{"formula": "TlTmTe2", "sg": "R-3m", "xc": "HSEsol", "volume per atom [Å3/atom]": 32.7}
{"formula": "ScInS3", "sg": "Cmc21", "case": "(010) surface", "xc": "r2SCAN", "γ_surf [J/m2]": 0.04}
{"formula": "Li4Sr3Si2N6", "sg": "C2/m", "xc": "r2SCAN", "shear modulus G [GPa]": 67, "Young's modulus [GPa]": 164}
{"formula": "orthorhombic YInO3", "xc": "r2SCAN", "shear modulus G [GPa]": 63, "Young's modulus [GPa]": 169}